DFT results

Crystal	Symmetry	Case	Functional	Remark	E_f [eV]
rhombohedral In₄PAs₃	R3m, no. 160	neutral indium vacancy (site 3 of 4), pure-element reservoirs, 32-atom supercell	PBEsol	-	3.75
fluorite-type CoSi2	Fm-3m	neutral H interstitial, 24-atom cell, Co-rich	PBE	-	0.87
ZrTiPTe₂	-	neutral antisite tellurium on the phosphorus sublattice in a sheet, pure-element reservoirs, 35-atom supercell	PBE	doubtful: it includes the strain energy of another functional's geometry	1.63
cubic MoHfSrO₆	F4̄3m, no. 216	neutral strontium vacancy, pure-element reservoirs, 36-atom supercell	PBE	doubtful	7.70
cubic Si₄GeC₃	P4̄3m, no. 215	neutral carbon vacancy, pure-element reservoirs, 32-atom supercell	PBEsol	-	-1.09
LiYAlSi2	Imm2	neutral Li vacancy, 35-atom cell, from the pure elements	MACE-MPA-0 (machine-learned potential)	-	1.35
trigonal AlGa₄InN₆	P3m1, no. 156	neutral antisite indium on the gallium sublattice (site 2 of 4), pure-element reservoirs, 36-atom supercell	SevenNet-l3i5 (machine-learned potential)	-	1.33
trigonal ZnCdTe₂	P3m1, no. 156	neutral tellurium vacancy (next to 1 Cd and 3 Zn), pure-element reservoirs, 36-atom supercell	MACE-MPA-0 (machine-learned potential)	-	2.70